Q: What does r²SCAN give for TiPt5Ga (space group P4/mmm)?
A: The ρ<sub>calc</sub> is 16.53 g/cm^3, the energy above the convex hull of competing phases is -10 meV/atom, the cohesive energy E<sub>c</sub> is 5.93 eV per atom and the density of states at the Fermi energy is 0.34 per eV per atom.